First-principles data

Q: What does SevenNet-0 (machine-learned potential) give for monoclinic tantalum niobium oxide (TaNb3O10) in Pm?
A: The energy of mixing ΔE_mix (reference states: Ta2O5 and Nb2O5, both in space group Pbam) is 1.126 meV per atom.